DFT results

Compound	Symmetry	Case	experiment	Functional	Remark	Calculated band gap [eV]
trigonal Ag3 F2 H1	#164	in the unit cell of Na$_3$HF$_2$	-	HSE06	doubtful	0.3
Pt2CdAl	P4/mmm	on the lattice of Pt2CdZn	-	PBEsol	-	0.0
tetragonal As1 Ga2 In1 P2	#119	at 3 GPa	-	DD-RSH-CAM	-	1.8
ScZr2	I4/mmm	-	-	HSE06	-	0.0
MgCd2HgSe4	I-42m	+1.2% biaxial strain in the (001) plane	-	GLLB-SC	-	1.5
monoclinic Ag1 Cu1 Rb2 Se4 Zn2	#12	-0.8% uniaxial strain parallel to [100]	-	DD-r²SCANH	-	3.3
rhombohedral Ba1 O3 Sr3	#160	-	-	TM	-	0.4
trigonal As1 Ga3 P2	#156	-0.75% (0001) biaxial strain	-	GW (G0W0 from PBE)	-	1.8
monoclinic Mg1 Sn1 Te4 Zn2	#12	in the unit cell of CdSnZn$_2$Te$_4$	-	HSE06	-	0.0
monoclinic Hf1 O8 Si2 Sn1	#10	-	-	r²SCAN+rVV10	-	2.7
orthorhombic Ga2 In1 N3	#44	-	-	DD-PBE0	-	1.6
orthorhombic La2 Pt1 Ru1 Si6	#38	-	-	PBEsol	-	0.0
aluminum arsenide (AlAs)	-	+0.75% (110) biaxial strain	unstrained AlAs (zinc blende, F-43m): band gap 2.15 eV (300 K, indirect)	HSE06	-	2.0
orthorhombic cobalt monoboride (CoB)	#63	-	CoB (Pnma): band gap 0 eV (a metal, no gap)	PBEsol+DMFT	-	0.0
tetragonal Br4 Cs2 F2 K1 Mo1	#139	-	-	PBEsol+DMFT	-	1.5
trigonal ordered In$_{0.5}$Al$_{0.5}$As$_{0.25}$P$_{0.75}$	#156	-	-	vdW-DF3-opt1	-	1.0